Computed values

Formula, Symmetry, Case, Functional, "Ordering energy ΔE_ord from a machine-learned interatomic potential, in cells optimised with that potential and not with DFT [meV per atom]"
LaSc4Pd5, "P4/mmm, tetragonal", pair: La Sc, "a learned potential, in random cells that it relaxed and DFT didn't", 33
AgMgGaTe3, "C2221, orthorhombic", pair: Ag Mg, "a learned potential, in random cells that it relaxed and DFT didn't", 30
Na2MgIn, "F-43m, cubic", pair: In Mg, "a learned potential, in random cells that it relaxed and DFT didn't", 26
Pd13Ge2, "P-1, triclinic", pair: Ge Pd, "a learned potential, in random cells that it relaxed and DFT didn't", 24
monoclinic aluminum niobate, -, pair: Al Nb, "a learned potential, in random cells that it relaxed and DFT didn't", 113
Mg2InSbO6, "R3, rhombohedral", pair: In Mg, "a learned potential, in random cells that it relaxed and DFT didn't", 21
ordered Mg0.5Zn0.5Te, "P-4m2, tetragonal", pair: Mg Zn, "a learned potential, in random cells that it relaxed and DFT didn't", -4
Cu2GaAlS4, "I-4, tetragonal", pair: Al Ga, "a learned potential, in random cells that it relaxed and DFT didn't", -1
Ga2GeTe, I-42d, pair: Ge Te, "a learned potential, in random cells that it relaxed and DFT didn't", 59
MgZnS2, Pna21, pair: Mg Zn, "a learned potential, in random cells that it relaxed and DFT didn't", 0.0